First-principles data

Cl-covered Si(001)-2×1, neutral S atom on Si's site, 2.36 nm² cell by r²SCAN+rVV10 (remark: includes a rearrangement of the surface) => average bond length between S in the outermost atomic layer and its host neighbors 2.33 Å, mean length of the S atom's bonds to the host (in the third atomic layer (under a dimer row)) 2.29 Å